When rhombohedral ordered MgAl₀.₂₅In₀.₇₅ (R3̄m) is calculated with DFT-PBE (remark: doubtful: it includes the strain energy of another functional's geometry), the E_mix (ref. MgAl and MgIn, both R3̄m) is 19.66 meV per atom.